DFT results

When monoclinic barium titanium oxide BaTi2O5 [C2] is calculated with r2SCAN, the largest e_33 over all crystal orientations is 1.65 C/m2, the maximum longitudinal piezoelectric coefficient d_33 is 9.9 pC/N, the piezoelectric voltage coefficient g_33 along the direction of its maximum is 37.7 mV m/N, the max. piezoelectric shear coefficient d_shear is 10.4 pC/N, the hydrostatic piezoelectric coefficient d_h is 3.9 pC/N and the maximum electromechanical coupling coefficient k_t² is 4.6 %.
We ran r2SCAN+rVV10 on monoclinic Sr3Ru(CN)4 [Cm] and found that its frequency of the lowest-lying optical mode is 61 cm^-1, its max. Gamma-point phonon frequency (incl. LO/TO splitting) is 1938 cm^-1, its total width Δω of the hyperbolic spectral ranges is 447 cm^-1 and its wavenumber of the lowest infrared-active vibration is 61 cm^-1.
We ran r2SCAN+rVV10 on trigonal silver gold telluride AgAuTe2 [P-3m1] and found that its ΔH_f is 0.1 eV/atom.
When rhombohedral scandium chloride ScCl3 [R-3] is calculated with r2SCAN, of the electrons alone, at long wavelengths, the index of refraction (n) is 1.749 and the birefringence is 0.168.